First-principles data

r2SCAN+rVV10 predicts that the Mössbauer signal from 197Au nuclei in La$_5$Au$_2$N$_2$ (Ima2, orthorhombic) has a nuclear quadrupole splitting of Au of 2.07 mm/s, a gold electric field gradient (V$_{zz}$) of 17.8 ×10²¹ V/m² and a gold electric field gradient (EFG) asymmetry parameter of 0.77. r2SCAN + SOC gives NbFeCoZn (F-43m, cubic) a Fe orbital magnetic moment (spin quantization axis along a) of 0.044 μB. r2SCAN+rVV10 predicts that the Mössbauer signal from 197Au nuclei in Y$_2$AuSb$_4$ (P-4m2, tetragonal) has a nuclear quadrupole splitting of Au of 0.61 mm/s, a gold electric field gradient (V$_{zz}$) of 5.72 ×10²¹ V/m² and a gold electric field gradient (EFG) asymmetry parameter of 0.00. r2SCAN predicts that ZrTi$_2$Cu (Immm, orthorhombic) has a zirconium electric field gradient (V$_{zz}$) of -4.80 ×10²¹ V/m², a zirconium electric field gradient (EFG) asymmetry parameter of 0.21, a magnitude of C$_Q$(Zr) of 20.4 MHz, a highest Zr NQR frequency of 6.08 MHz, a titanium electric field gradient (V$_{zz}$) of -1.97 ×10²¹ V/m² and a titanium electric field gradient (EFG) asymmetry parameter of 0.67. r2SCAN with HSE06 band edges predicts that W on La's site in hexagonal La2O3 (P-3m1) (in the growth that favours it most) (remark: further charges may be stable) has an E$_f$(q = -3, E$_F$ = E$_{VBM}$) of 16.60 eV. r2SCAN predicts that the Mössbauer signal from 197Au nuclei in RhPd$_2$Au (R-3m, rhombohedral) has a nuclear quadrupole splitting of Au of 0.51 mm/s, a gold electric field gradient (V$_{zz}$) of 4.81 ×10²¹ V/m² and a gold electric field gradient (EFG) asymmetry parameter of 0.00. r2SCAN predicts that Cu2ZnSiTeSe3 (Cm) has an rms displacement of Cu along the a axis at 298 K of 0.126 angstrom, a b-axis RMS displacement of Cu at 298 K of 0.127 angstrom, an rms displacement of Cu along c at 298 K of 0.126 angstrom, an rms displacement of Zn along the a axis at 298 K of 0.111 angstrom, a b-axis RMS displacement of Zn at 298 K of 0.119 angstrom and an rms displacement of Zn along c at 298 K of 0.115 angstrom. r2SCAN + SOC predicts that TiMnCo2 (P4/mmm) has a Mn orbital magnetic moment (spin quantization axis along c) of 0.016 μB, a Ti orbital magnetic moment (spin quantization axis along a) of -0.015 μB and a Mn orbital magnetic moment (spin quantization axis along a) of 0.014 μB. HSE06 gives Ra$_3$Re$_2$O$_9$ (R-3m, rhombohedral) a calculated VBM–CBM gap of 0.39 eV. r2SCAN+rVV10 with HSE06 band edges predicts that monolayer PbI2 on Bi(0001) (remark: this method failed a lab check: a barrier's change between two contacts, against spectra) has an E$_c$ − E$_F$ at the interface of -0.203 eV. r2SCAN with HSE06 band edges gives Cl on O's site in SrTiO3 (Imma) (site 8g at 0.25 0.51 0.25, in the growth that favours it most) (remark: further charges may be stable; By its imaginary polar vibration the perfect crystal would distort at 0 K, and these numbers are for the undistorted form) a formation energy for E$_F$ in the middle of the band gap of 0.81 eV. r2SCAN + SOC gives CoRhSb2 (P-3m1) a μ$_{orb}$ of Co (spins ∥ [−0.46 −0.91 1]) of 0.043 μB, a μ$_{orb}$ of Rh (spins ∥ [−0.46 −0.91 1]) of 0.005 μB and a Co orbital magnetic moment (spin quantization axis along a) of 0.055 μB.